formula, symmetry, system, method, remark, result
hydroxylated (0001) surface of α-Al₂O₃ at a bridging OH coverage of 15.3 nm⁻², -, "band of the skeletal bend at CH bonded to two C (mixed with the C-C stretch of CH bonded to two C; skeletal bend at C bonded to two C and Si; the 2nd highest in wavenumber of 4 such; one mode per cell) at the reacting site after the step O-H* + SiPh(OMe)3 → O-SiPh(OMe)2* + MeOH, A_cell = 1.4 nm²", GGA-PBEsol, "not checked against measurements; the product may have lower forms; rough, from few k-points", IR intensity per cell summed over both in-plane directions 6.4 km/mol
rutile titanium dioxide, P4₂/mnm, "Pt atom occupying a Ti lattice site, overall spin moment 1 μB when the defect charge is +1, 0 μB when it is 0", HSE06, depends on the cell's size; the host also self-traps holes; such energies were too low in their lab check, vertical hole photoionization energy of the defect in charge state +1 1.60 eV
gas-phase reaction ZrCl₄ + PH₃ → Zr(PH₂)Cl₃ + HCl, -, -, transition-state theory with Eckart tunneling on PBE0-D3(BJ)//ωB97X-D3(BJ), the same calculation in ωB97M-V missed its lab check on rates, log10(k_∞/cm³ molecule⁻¹ s⁻¹) at 100 °C -30.8; log10(k_∞/cm³ molecule⁻¹ s⁻¹) at 200 °C -26.9; log10(k_∞/cm³ molecule⁻¹ s⁻¹) at 300 °C -24.3; log10(k_∞/cm³ molecule⁻¹ s⁻¹) at 400 °C -22.4
amorphous oxide with a metal composition of In:Ga:Zn = 3:2:1, -, "Ga atom (bonded to 4 O; 3.25 Å from the defect) at an O vacancy holding one H (charge -1; as H on metal; the missing O was bonded to 2 In and 1 Ga; nearest metals In at 1.9 Å, In at 2.1 Å, Ga at 2.4 Å, Ga at 3.3 Å and Ga at 3.4 Å)", HSE06 on r2SCAN geometries, "such values missed their lab check; a learned potential made the glass; it may ionize in a larger cell; metals trap two of the electrons, and in HSE06 such forms are almost never as stable as charge +1", ⁷¹Ga C_Q -20.7 MHz
"C₂H₄/hydroxylated bixbyite Y₂O₃(111), bridging OH density 3.1 nm⁻²", -, "molecular adsorption, coverage 0.52 nm⁻²", r2SCAN+rVV10, not checked against measurements, adsorption energy E_ads (negative = exothermic) -0.49 eV
"hydroxylated monoclinic HfO₂(1̄11) surface (2.3 terminal OH/nm², 2.3 bridging OH/nm²)", -, "C atom (in C3H8AlO2; bonded to H, O and 2 C) of the adsorbed product of the step O-AlMe(OiPr)* + H2O → O-Al(OH)(OiPr)* + CH4 (earlier: AlMe2(OiPr) monomer binds at O-H and loses Me as CH4), adsorbate coverage of 0.76 per nm²", r2SCAN on r2SCAN+rVV10 geometries, the product may have lower forms, "ground-state Bader charge of C 0.53 e; Bader charge on core-ionised C, counting the hole's positive charge -0.56 e; increase in the adsorbate's Bader electron population with the core hole (an overestimate of the charge transfer) 0.14"
the reaction Ru(C6H6)(chd)* → Ru(cyclo[CCHCHCHCHCH])(chd)* + H* on Ru(10-15) precovered with 1.2 chd per nm², -, "1.69 nm² cell, chd: 1,3-cyclohexadiene", RPBE//rev-vdW-DF2, "an adsorbate's ring lies on the surface, and has nearly left its metal", energy barrier for the surface reaction from the adsorbed initial state 1.06 eV
GeO₂ in non-crystalline form, -, one triplet O2 molecule, rev-vdW-DF2 on r2SCAN+rVV10 geometries, not checked against measurements; a learned potential made the glass; the search can miss sites where the gas takes an electron or reacts; in some cells the barrier is only a lower bound for its path, "median permeation barrier over 5 cells (highest point on the lowest-barrier path through the glass, relative to the free gas) 0.56 eV; 5-cell median of the bottleneck energy on the easiest diffusion path through the glass, relative to the most stable site 0.80 eV"
a Ge dangling bond (backed by two Ge and one Si) near the interface of SiO2 on relaxed Si0.25Ge0.75(001), -, "0.5 Å into the Si0.25Ge0.75 from interface 2, total charge 0, reaction: Ge• + H2O → Ge-OH + H", r2SCAN+rVV10, "one path at one site in one model; the released atom ends up bonded, not free; an end point may not be fully relaxed; more than one step, with one saddle converged; not checked against measurements", forward activation energy 1.81 eV
ordered Hf₀.₅Zr₀.₅O₂, Pc, "F–W defect pair (F_O–W_Hf), polar orthorhombic phase, Hf and Zr in alternate (001) planes, charge -1, spin 1, on the O site with 2 Hf and 1 Zr at a mean 2.11 Å, about C1 symmetry, nucleus: Zr with 7 O at 2.07 to 2.34 Å and 1 W at 2.81 Å, 2.81 Å from the atom with the most spin", DD-PBE0 on HSE06 geometries, -, Voronoi spin population of the atom -0.084 electrons
BH₂ adsorbed on Ir(211) with an F precoverage of 12.8 nm⁻², -, lateral cell area: 1.09 nm², r2SCAN+rVV10//rev-vdW-DF2, "the same calculation in rev-vdW-DF2 missed its lab check on clean surfaces; a bond is so stretched that an adsorbate may be little more than its pieces; the layer rearranges into a higher form than its reference, and a lower one may exist", ΔE_form (ref. BH₃(g) and H₂(g)) -2.37 eV
bare Mo(110), -, "band of the rock of CH2 bonded to C and Ru (mixed with the rock of CH3 bonded to C; the lower in wavenumber of 2 such; one mode per cell) at the reacting site after the step Ru(dmbd)(CO)3 → Ru(dmbd)(CO)2* + CO* (dmbd = 2,3-dimethylbutadiene), 1.1 nm² cell", rev-vdW-DF2, such values missed their lab check in r2SCAN+rVV10; the product may have lower forms, harmonic frequency 968 cm⁻¹